Calculated properties

Q: What does AM05 give for In3Sb2As in I4/mmm?
A: The density of states within about 0.2 eV of the Fermi energy is 0.577 states/eV per atom.

Q: What does PBEsol give for Fe4Co3Pt in I4/mmm?
A: The density of states within about 0.2 eV of the Fermi energy is 0.847 states/eV per atom, the degree of spin polarisation around E_F is -63.48 % and the maximum local spin moment is 2.717 μ_B.